Formula; Method; net change in energy since the start [eV]
Si: silicon with 1 C and 2 Si added, in charge state +2, structure 515456; r2SCAN; -3.46
GaN: GaN with 1 F, 1 Mg and 2 H added, and 1 Ga and 1 N removed, in charge state +1, structure 239588; r2SCAN; -0.10
SiO2: α-quartz with 3 O added, in charge state −2, structure 07cc50; PBEsol; -0.86
HfO2: the (−111) surface of monoclinic HfO2 with 2 Cl, 2 F and 2 H added, structure a672a1; r2SCAN; -3.08